First-principles data

| compound | symmetry | method | energy of formation [eV/atom] |
|---|---|---|---|
| magnesium thioaluminate | P-42m | DFT (LDA) | -1.28 |
| LaAgW2O8 | I-4 | r2SCAN+rVV10 | -2.49 |